monoclinic HfO2 in P21/c, Al on Hf's site next to Ta on Hf's site, charge +1, spin 1/2, about C1 symmetry, nucleus: O with 3 Hf at 2.03 to 2.16 Å, 2.94 Å from the atom with the most spin / r²SCAN on HSE06 geometries (remark: a lower, rearranged state exists; in a test radical the isotropic part was over 25% off the all-electron value) / ¹⁷O Fermi contact term -5.04 MHz / anisotropic ¹⁷O hyperfine coupling constant b (A∥ = a + 2b) -5.30 MHz
a-InGaZnO (In:Ga:Zn = 1:2:1), O atom (bonded to 3 Ga; 3.26 Å from the defect) at an O vacancy holding two H (charge +2; as one H on metal and a hydroxyl; the missing O was bonded to 2 Ga and 1 Zn; nearest metals Ga at 1.7 Å, Zn at 2.1 Å, Ga at 2.9 Å, Ga at 3.1 Å and Zn at 3.3 Å) / r2SCAN meta-GGA (remark: not checked against measurements; a learned potential made the glass; includes a lasting rearrangement of the glass; without the cell's charged background, about 0.2 eV higher per unit of positive charge; with the core hole its sign may differ) / initial-state chemical shift of the O 1s binding energy from its mean in the defect-free film 0.49 eV / O 1s BE shift (initial state only, same atom, defective minus pristine) 0.25 eV